According to r²SCAN ΔSCF, Zr on Al's site next to a vacancy of Al in wurtzite AlN (P63mc) (charge -2, atom: N with 2 Al at 1.80 Å and 1 Zr at 1.93 Å, 1.9 Å from the defect) (remark: such values missed their lab check) has a N 1s core-level shift (CLS) referenced to the ideal bulk crystal of -2.06 eV, a N 1s initial-state CLS vs. defect-free bulk of -1.73 eV and a final-state term of the N 1s CLS (referenced to the defect-free bulk) of -0.33 eV.